DFT results

Crystal & System & Functional & Partial charge of the reacting W atom at the transition state from Bader analysis [e] & Partial charge of the reacting O atom at the transition state from Bader analysis [e] & Partial charge of the reacting H atom at the transition state from Bader analysis [e] \\
\hline
clean (110) surface of tungsten & reaction Si(nBu)(OH)3 → C4H11O3Si* + H* (by O-H scission; Si(nBu)(OH)3 = butyltrihydroxysilane), 1.13 nm² cell & r²SCAN+rVV10 & 0.23 & -1.46 & 0.25 \\